The reaction O-Sb(OEt)2* + H2O → O-Sb(OH)(OEt)* + EtOH (co-reactant's ligand exchange; following O-H* + Sb(OEt)3 → O-Sb(OEt)2* + EtOH; the grafted Sb is bonded to one O of the surface) on α-cristobalite SiO2(101) with 4.9 single Si-OH groups per nm² (1.63 nm² cell) was studied in transition-state theory on ωB97M-V//r2SCAN+rVV10 (remark: r2SCAN+rVV10 missed its lab check on barriers; the products lie above the transition state), where its log10(rate/s⁻¹) per free site from the gas at 1 Torr, 100 °C equals -2.0, its log10(rate/s⁻¹) per free site from the gas at 1 Torr, 200 °C equals -1.2, its log10(rate/s⁻¹) per free site from the gas at 1 Torr, 300 °C equals -0.7, its log10(rate/s⁻¹) per free site from the gas at 1 Torr, 400 °C equals -0.3, its common logarithm of the rate constant in s⁻¹ for the adsorbed reactant to cross the barrier at 100 °C equals 0.3 and its common logarithm of the rate constant in s⁻¹ for the adsorbed reactant to cross the barrier at 200 °C equals 2.9. The reaction SiCl2(g) + H* → SiHCl2* (insertion in a surface bond) at a surface Ge atom on Ge(111)-H surface (1.25 nm² cell) was studied in transition-state theory on r2SCAN+rVV10 (remark: not checked against measurements), where its log10(rate/s⁻¹) per free site from the gas at 1 Torr, 300 °C equals 1.3, its log10(rate/s⁻¹) per free site from the gas at 1 Torr, 400 °C equals 1.3, its log10(rate/s⁻¹) per free site from the gas at 1 Torr, 500 °C equals 1.4, its common logarithm of the rate constant in s⁻¹ for the adsorbed reactant to cross the barrier at 300 °C equals 8.1, its common logarithm of the rate constant in s⁻¹ for the adsorbed reactant to cross the barrier at 400 °C equals 8.7 and its common logarithm of the rate constant in s⁻¹ for the adsorbed reactant to cross the barrier at 500 °C equals 9.2. Within transition-state theory on RPBE//r2SCAN+rVV10, the reaction Si-H* + VOCl3 → Si-VOCl2* + HCl (ligand exchange on a hydrogen-ended surface) on Si(100)-(2×1):H, one H per surface dimer atom (1.18 nm² cell) (remark: not checked against measurements) is found to have a log10(rate/s⁻¹) per free site from the gas at 1 Torr, 100 °C of -25.0, a log10(rate/s⁻¹) per free site from the gas at 1 Torr, 200 °C of -19.4, a log10(rate/s⁻¹) per free site from the gas at 1 Torr, 300 °C of -15.8 and a log10(rate/s⁻¹) per free site from the gas at 1 Torr, 400 °C of -13.1.